DFT results

DFT-r2SCAN predicts that Al at the Ge position in a sheet of GeSnTe3 (1 out of 6) has a work function Φ of 4.99 eV.